Calculated properties

one Mo atom on suspended single-layer 1T-TiS2 with a closest-spaced pair of V_S, one per face; HSE06+rVV10 on r²SCAN+rVV10 geometries (remark: not checked against measurements; the empty opening is metastable; assumes that the spin changes freely; a lower state that displaces an atom of the sheet isn't counted); through-plane migration barrier across the sheet from the deepest site: 1.07 eV
single Ta atom adsorbed on a free-standing 1H-MoS2 monolayer containing one substitutional Nb at one Mo site; HSE06+rVV10 on r²SCAN+rVV10 geometries (remark: not checked against measurements; assumes that the spin changes freely; a lower state that displaces an atom of the sheet isn't counted); through-plane migration barrier across the sheet from the deepest site: 1.84 eV
one Al atom on free-standing monolayer 1H-WSe2 with a vacancy of one W and three of its Se neighbours (cut from the upper face); rev-vdW-DF2 on r²SCAN+rVV10 geometries (remark: not checked against measurements; leaving the opening costs more); through-plane migration barrier across the sheet from the deepest site: 1.50 eV
one Ru atom on substrate-free monolayer 1H-TaS2 with an isolated O_S point defect in the top S sublayer; rev-vdW-DF2 (remark: not checked against measurements); through-plane migration barrier across the sheet from the deepest site: 3.57 eV